DFT results

| Crystal | Symmetry | System | Method | Result |
|---|---|---|---|---|
| In2SeS | R3m | two-dimensional structure, 1L | PBE+D3(BJ) | calculated band gap 1.7 eV |
| CoCu | P4/mmm | - | GGA-PBE | net magnetic moment 0.8 μB per atom |